DFT results

With DFT-HSE06, we obtain for the actinium magnesium telluride AcMgTe (#139) a calculated energy gap of 0.0 eV.
With DFT (LDA), we obtain for the hafnium tantalum aluminum carbide Hf3TaAl2C2 (#156) a compression modulus of 165 GPa.